First-principles data

[CCSD(T)//PBE0-D3(BJ)] the gas-phase reaction Al(vinyl)3 → AlH(vinyl)2 + C2H2 (remark: not checked against measurements): reaction enthalpy at 298 K = 175.9 kJ/mol
[r2SCAN] glassy InGaZnO4, O atom (bonded to 2 In and 2 Zn; 3.80 Å from the defect) at an O vacancy holding one H (charge -1; as H on metal; the missing O was bonded to 3 In and 1 Zn; nearest metals Zn at 1.6 Å, In at 2.0 Å, In at 2.3 Å, In at 2.5 Å and Ga at 3.6 Å) (remark: not checked against measurements; a learned potential made the glass; metals trap two of the electrons, and in HSE06 such forms are almost never as stable as charge +1; without the cell's charged background, about 0.2 eV higher per unit of positive charge; with the core hole its sign may differ): initial-state O 1s binding-energy shift (relative to its element's mean in the defect-free film) = 0.56 eV, initial-state O 1s binding-energy shift (relative to the same atom without the defect) = -0.03 eV
[r²SCAN+rVV10] Zr in place of Hf at the head-to-tail 90° domain wall on (011) in polar orthorhombic (Pca21) HfO2, a twin that exchanges b and c, by the operation (a,c,b), charge 0, defect at (0, 0, 0) of the non-polar parent's cell, one defect per 74 Å² of wall (remark: not checked against measurements): binding energy to the wall (positive if they attract) = 0.002 eV, size of its energy difference between the two domains = 0.000 eV
[ωB97M-V//r²SCAN+rVV10] hydroxylated anatase TiO2(001), with 4.7 terminal OH per nm², reaction O-H* + TiCl4 → O-TiCl3* + HCl (first ligand exchange), 1.28 nm² cell (remark: not checked against measurements; a more strongly bound state lies off this path): adsorption energy before reaction (negative if bound) = -0.86 eV
[HSE06] α-Ga2O3, interstitial aluminum atom (Al_i), Δμ_i = 0 for all elements, relative to the elemental phases (remark: a lower state may be missing; not checked against measurements): formation energy with Fermi level in mid gap = -3.39 eV, most stable charge with Fermi level in mid gap = 3 e, formation energy with Fermi level at valence band top (charge +3) = -10.35 eV
[ωB97M-V//ωB97X-D3(BJ)] gas-phase dissociative electron attachment e⁻ + As(vinyl)3 → As(vinyl)2 + C2H3⁻ (remark: not checked against measurements): thermochemical threshold energy at 0 K = 2.15 eV
[ωB97M-V/SMD//B3LYP-D4 with 12 explicit outer waters] aqueous [RuF2(OH)3(H2O)]⁻, octahedral, triplet: total intrinsic atomic orbital charge on the outer waters = -0.26 e
[transition-state theory with Eckart tunneling on r²SCAN-D4//ωB97X-D3(BJ)] gas-phase reaction H2O + Si(OCH3)(OSiH3)3 → Si(OH)(OSiH3)3 + CH3OH, second reactant: a molecular model of a methoxy group; surface modeled: silica (remark: not checked against measurements): log10 of the rate constant in cm³ molecule⁻¹ s⁻¹ (100 °C, high-pressure limit) = -52.3, log10 of the rate constant in cm³ molecule⁻¹ s⁻¹ (200 °C, high-pressure limit) = -44.3, log10 of the rate constant in cm³ molecule⁻¹ s⁻¹ (300 °C, high-pressure limit) = -39.0, log10 of the rate constant in cm³ molecule⁻¹ s⁻¹ (400 °C, high-pressure limit) = -35.3
[PBEsol on HSE06 geometries] α-quartz SiO2, technetium incorporated on the silicon sublattice (Tc_Si), charge +2, spin 1/2, about C2 symmetry, nucleus: Tc with 4 O at 1.74 to 1.75 Å, part of the defect and with the most spin: net spin on the atom (in its Voronoi cell) = 0.611 electrons
[r²SCAN-D4//ωB97X-D3(BJ)] the gas-phase ion-pair formation e⁻ + Nb(NtBu)(OH) → Nb(OH)⁻ + NtBu⁺ (rearranged) + e⁻ (remark: not checked against measurements; a ground state's spin is unsure): thermochemical threshold energy at 0 K = 10.56 eV
[CCSD(T)//ωB97X-D3(BJ)] gas-phase ion-pair formation e⁻ + AsH2(NHMe) → AsH2⁻ + NHMe⁺ (rearranged) + e⁻ (remark: not checked against measurements): thermochemical threshold energy at 0 K = 7.25 eV
[r²SCAN+rVV10//rev-vdW-DF2] cyclo[CCH2CH(O)CHCHCH]* → cyclo[CCHCH(O)CHCHCH]* + H* on Mo(110) (remark: not checked against measurements): reaction energy (each species adsorbed separately) = -0.27 eV
[CCSD(T)//ωB97M-V] gas-phase reaction HfCl3(OiPr) → HfHCl3 + Me2CO (remark: not checked against measurements; the saddle lies below the separated products): activation enthalpy at 298 K (one step) = 201.5 kJ/mol
[optB88-vdW//rev-vdW-DF2] the reaction SiHOH* → SiOH* + H* on Si-terminated Mo3Si(110) (remark: the same calculation in rev-vdW-DF2 missed its lab check; the top lies below the separated reactants or products): activation barrier from the adsorbed reactant = 0.22 eV
[r²SCAN+rVV10 on rescaled r²SCAN geometries] hexagonal Pd2Si (No. 189), interstitial fluorine atom (F_i), at 1 bar F2, assuming no compound formation (remark: not checked against measurements; beyond the dilute limit, so only a formal value): log10 of the solubility in F atoms per host atom (100 °C) = 12.6, log10 of the solubility in F atoms per host atom (400 °C) = 5.1, log10 of the solubility in F atoms per host atom (800 °C) = 1.7
[rev-vdW-DF2] RuF5 + Si → RuF4 + SiF reaction with all species adsorbed on Ru(0001): Ru-F distance in the transition state (breaking bond) = 2.06 Å, F-Si distance in the transition state (forming bond) = 2.18 Å, magnitude of the transition state's imaginary frequency (rigid slab) = 201 cm-1, net Bader charge on the adsorbate in the transition state = -0.79 e, zero-point correction to the forward barrier = -0.03 eV